formula	theory	remark	E_diss at 0 K [eV]
gas-phase fragmentation of InFCl2⁺ to F⁺ and neutral InCl2	ωB97M-V//ωB97X-D3(BJ)	not checked against measurements	10.57
the gas-phase dissociation ZnCl(OEt)⁻ → ZnCl⁻ + OEt	ωB97M-V//ωB97X-D3(BJ)	not checked against measurements; a structure keeps a stray imaginary mode	2.07